Calculated properties

crystal & case & method & remark & result \\
\hline
amorphous In-Ga-O with In:Ga = 2:1 & 48 In atoms, pristine structure from quench run 5 & r²SCAN with semicore states & such values missed their lab check, which had only other elements; a learned potential made the glass & mean size of the quadrupole coupling C_Q of ¹¹⁵In (over all) 208 MHz; mean size of the quadrupole coupling C_Q of ¹¹⁵In (over the 15 bonded to 5 O) 201 MHz; mean size of the quadrupole coupling C_Q of ¹¹⁵In (over the 29 bonded to 6 O) 211 MHz; mean size of the quadrupole coupling C_Q of ¹¹⁵In (over the 3 bonded to 7 O) 170 MHz \\
amorphous In-Ga oxide (In:Ga = 1:2) & 24 In atoms, defect-free, quenched sample 6 & LAK on r²SCAN geometries & such values missed their lab check, which had only other elements; a learned potential made the glass & mean size of the quadrupole coupling C_Q of ¹¹⁵In (over all) 209 MHz; mean size of the quadrupole coupling C_Q of ¹¹⁵In (over the 9 bonded to 5 O) 253 MHz; mean size of the quadrupole coupling C_Q of ¹¹⁵In (over the 14 bonded to 6 O) 191 MHz \\
amorphous In-Zn oxide (In:Zn = 1:3) & defect-free & LAK on r²SCAN geometries & such values missed their lab check, which had only other elements; a learned potential made the glass & mean size of the quadrupole coupling C_Q of ¹¹⁵In (mean over 7 quenched samples) 187 MHz; mean size of the quadrupole coupling C_Q of ¹¹⁵In (lowest of 7 quenched samples) 178 MHz; mean size of the quadrupole coupling C_Q of ¹¹⁵In (highest of 7 quenched samples) 198 MHz; scatter (1σ) of the mean size of the quadrupole coupling C_Q of ¹¹⁵In (over 7 quenched samples) 8 MHz \\
amorphous indium gallium zinc oxide with an atomic ratio of In:Ga:Zn = 2:1:2 & 28 In atoms, pristine structure from quench run 6 & r²SCAN with semicore states & such values missed their lab check, which had only other elements; a learned potential made the glass & mean size of the quadrupole coupling C_Q of ¹¹⁵In (over all) 207 MHz; mean size of the quadrupole coupling C_Q of ¹¹⁵In (over the 4 bonded to 4 O) 262 MHz; mean size of the quadrupole coupling C_Q of ¹¹⁵In (over the 13 bonded to 5 O) 219 MHz; mean size of the quadrupole coupling C_Q of ¹¹⁵In (over the 11 bonded to 6 O) 173 MHz \\
amorphous In-Ga-Zn oxide (In:Ga:Zn = 1:4:1) & 12 In atoms, defect-free, quenched sample 3 & r²SCAN with semicore states & such values missed their lab check, which had only other elements; a learned potential made the glass & mean size of the quadrupole coupling C_Q of ¹¹⁵In (over all) 225 MHz; mean size of the quadrupole coupling C_Q of ¹¹⁵In (over the 8 bonded to 5 O) 266 MHz; mean size of the quadrupole coupling C_Q of ¹¹⁵In (over the 4 bonded to 6 O) 142 MHz \\
amorphous indium gallium zinc oxide with an atomic ratio of In:Ga:Zn = 2:1:3 & 24 In atoms, pristine structure from quench run 3 & r²SCAN with semicore states & such values missed their lab check, which had only other elements; a learned potential made the glass & mean size of the quadrupole coupling C_Q of ¹¹⁵In (over all) 198 MHz; mean size of the quadrupole coupling C_Q of ¹¹⁵In (over the 8 bonded to 5 O) 178 MHz; mean size of the quadrupole coupling C_Q of ¹¹⁵In (over the 14 bonded to 6 O) 210 MHz \\